First-principles data

Q: What does r2SCAN+U with the gap of HSE06, with independent particles give for zircon-type VScO₄ (gap: HSE06, wavelength: 221, period: 90, width: 27, height: 134)?
A: The film's refractive index n at 221 nm is 2.86 and the film's extinction coefficient k at 221 nm is 1.05.